- a-HfO2/a-SiO2 between TiN(001) electrodes with 1.7 extra O atoms per nm², O atom (bonded to 3 Hf at 2.07 to 2.45 Å and 1 Ti at 2.10 Å; 3.3 Å from the defect's centre; 2.0 Å into the amorphous HfO2 from the electrode's outer plane) at interstitial H (4.0 Å into the amorphous HfO2 from the electrode's outer plane) in a stack: PBEsol ΔSCF on r²SCAN geometries (remark: atoms' shifts narrowly missed their lab check; one small model of the interface; the stack has a lower, rebuilt form; includes a wider rearrangement of the stack; the oxide's binding energies are probably too high) Fermi-level-referenced O 1s binding energy (calibrated with one measured line) 531.07 eV
- alpha-aluminum(III) oxide in R-3c, Ge atom occupying an Al lattice site, net spin 1 μB at charge -2 and 0 μB at charge -3: HISS (remark: one charge is never the lowest (negative U); this method missed its lab check) (-2/-3) thermodynamic transition level above the valence band edge 8.42 eV, (-2/-3) thermodynamic transition level below the conduction band edge 1.02 eV